{"compound": "amorphous In-Ga oxide (In:Ga = 3:1)", "system": "O atom (bonded to 3 In and 1 Ga; 3.09 Å from the defect) at an O vacancy with one H 3.6 Å away (charge -1; as H on metal; the missing O was bonded to 3 In and 1 Ga; the metals nearest to the vacant site are Ga at 1.3 Å, In at 1.7 Å, In at 2.6 Å, In at 2.6 Å and In at 3.7 Å)", "method": "HSE06 on r2SCAN geometries", "remark": "such values missed their lab check; a learned potential made the glass; metals trap two of the electrons, and in HSE06 such forms are almost never as stable as charge +1", "oxygen-17 quadrupolar coupling C_Q [MHz]": -2.71}
{"compound": "gaseous VO(OH)2", "system": "name: dihydroxooxovanadium", "method": "binary-encounter-Bethe (BEB) theory on G0W0 levels//ωB97X-D3(BJ)", "remark": "not checked against measurements", "maximum total electron ionization cross section σ_max [Å²]": 9.21, "electron energy at the peak of the ionisation cross section [eV]": 95}
{"compound": "gaseous InMe2(OCH2CF3)", "system": "name: dimethyl(2,2,2-trifluoroethoxo)indium", "method": "binary-encounter-Bethe (BEB) theory on G0W0 levels//ωB97X-D3(BJ)", "remark": "not checked against measurements", "total electron impact ionisation cross-section at 70 eV [Å²]": 19.3, "total electron impact ionisation cross-section at 100 eV [Å²]": 19.7, "total electron impact ionisation cross-section at 200 eV [Å²]": 16.8, "total electron impact ionisation cross-section at 500 eV [Å²]": 10.6, "total electron impact ionisation cross-section at 1000 eV [Å²]": 6.61}
{"compound": "alpha-GaN", "system": "point defect Feᵢ, 1 × 10^20 defects per cm^3, each with charge +2 and 4 unpaired electrons, no phonon scattering by free carriers", "method": "r2SCAN + T-matrix and Boltzmann transport", "remark": "this method missed its lab check on dopants that give free carriers; the defect's scattering is probably a little low; leaves out scattering by the defect's spin or reorientation", "mean defect-induced phonon scattering rate at 1 THz [ns⁻¹]": 0.17, "mean defect-induced phonon scattering rate at 1.5 THz [ns⁻¹]": 1.1, "mean defect-induced phonon scattering rate at 2 THz [ns⁻¹]": 4.9, "mean defect-induced phonon scattering rate at 3 THz [ns⁻¹]": 110, "mean defect-induced phonon scattering rate at 4 THz [ns⁻¹]": 160, "mean defect-induced phonon scattering rate at 6 THz [ns⁻¹]": 110}
{"compound": "the reaction N2O* → N2* + O* on Mo(110) precovered with 10.7 O per nm²", "system": "1.12 nm² cell", "method": "harmonic transition-state theory on optB88-vdW//rev-vdW-DF2", "remark": "the same calculation in rev-vdW-DF2 missed its lab check on clean surfaces' barriers; the layer has a lower arrangement that the search missed; the layer rearranges into a higher form than its reference, and a lower one may exist", "300 °C reverse rate constant per site at unit coverages, log10(k/s⁻¹)": -16.9, "log10(reaction probability per collision from the gas) at 300 °C, site blocking by the layer ignored": 0.0}
{"compound": "rutile TiO2", "space_group": "P42/mnm", "system": "Al on Ti's site next to Mg on Ti's site, charge 0, spin 1/2, about C1 symmetry, nucleus: O with 1 O at 1.33 Å, 1 Al at 2.04 Å and 1 Ti at 2.23 Å, with the most spin", "method": "HSE", "remark": "a lower, rearranged state exists", "l = 1 component of the spin population in the atom's PAW sphere [electrons]": 0.402}
{"compound": "amorphous In-Ga-Zn-O (In:Ga:Zn = 4:1:1)", "system": "O atom (bonded to 3 In at 2.08 to 2.13 Å), pristine, quenched model 7", "method": "HSE06 on r2SCAN geometries", "remark": "such values missed their lab check; a learned potential made the glass", "oxygen-17 quadrupolar coupling C_Q [MHz]": 6.20}
{"compound": "SiO₂ on strained Si₀.₇₅Ge₀.₂₅(001) lattice-matched in plane to Si", "system": "interstitial H (charge -1; 4.5 Å into the amorphous SiO2 from the interface; nearest its centre are H at 0.0 Å, Si at 1.5 Å and O at 2.3 Å) in a stack", "method": "PBEsol on HSE06 geometries", "remark": "atoms' shifts narrowly missed their lab check; one small model of the interface; the alloy is an ordered stand-in", "initial-state Si 2p BE with the defect minus that without it, for one atom 3.7 Å from the defect center [eV]": -0.39, "initial-state Si 2p BE with the defect minus that without it, for one atom 3.8 Å from the defect center [eV]": -0.52}
{"compound": "short-circuited Mo(110)/wurtzite Al₀.₆₇Sc₀.₃₃N(0001)/Mo(110) capacitor", "system": "8 cation planes thick, ordered alloy with zigzag chains of the rarer cation, bcc Mo strained to fit the film, abrupt single-domain model, with Hf in place of all the outermost cations at its top interface, polarized toward the top interface", "method": "RPBE on r2SCAN+rVV10 geometries", "remark": "not checked against measurements", "electron barrier shift ΔΦe at the upper interface (nonstoichiometric minus stoichiometric) [eV]": -0.42}
{"compound": "amorphous In-Ga-Zn-O (In:Ga:Zn = 1:3:6)", "system": "O atom (bonded to 1 In, 1 Ga and 1 Zn; 3.98 Å from the defect) at an O vacancy with one H 2.9 Å away (charge -1; as H on metal; the missing O was bonded to 1 Ga and 2 Zn; the metals nearest to the vacant site are Ga at 1.5 Å, Zn at 1.7 Å, Zn at 1.8 Å, Zn at 2.7 Å and Ga at 3.3 Å)", "method": "r²SCAN", "remark": "not checked against measurements; a learned potential made the glass; metals trap two of the electrons, and in HSE06 such forms are almost never as stable as charge +1; without the cell's charged background, about 0.2 eV higher per unit of positive charge; with the core hole its sign may differ", "O 1s binding energy shift in the initial-state approximation, relative to the O mean in the pristine film [eV]": -0.41, "initial-state O 1s core-level binding energy shift relative to the same atom in the defect-free structure [eV]": -0.07}
{"compound": "rutile SnO₂", "space_group": "P4₂/mnm, #136", "system": "Hᵢ–Ga_Sn, charge +1, spin 1/2, about C1 symmetry, nucleus: Ga with 6 O at 1.88 to 2.25 Å, part of the defect, 2.25 Å from the atom with the most spin", "method": "r2SCAN on HSE06 geometries", "remark": "the isotropic part lacks core polarization; in a test radical the isotropic part was over 25% off the all-electron value", "gallium-69 contact hyperfine constant [MHz]": -23.2, "anisotropic part (A∥ − a_iso)/2 of the ⁶⁹Ga hyperfine interaction [MHz]": 0.41}
{"compound": "zinc-blende BAs", "system": "diffusion of interstitial titanium, path: the lowest for long-range travel, charge +1", "method": "r²SCAN", "remark": "a change of spin could lower the barrier; not checked against measurements", "diffusion barrier [eV]": 3.33, "ΔVm (> 0 if the migration barrier rises under compression) [Å³]": 6.7, "rate of change of the diffusion barrier with equibiaxial tensile strain in the (001) plane, lowest value over orientations [meV/%]": -99, "biaxial strain sensitivity of the activation energy for migration, (001) plane, tension positive, signed maximum over orientations [meV/%]": -72, "minimum strain derivative of the migration barrier over orientations, uniaxial stress along [110] (tensile strain positive) [meV/%]": -123, "maximum strain derivative of the migration barrier over orientations, uniaxial stress along [110] (tensile strain positive) [meV/%]": 52}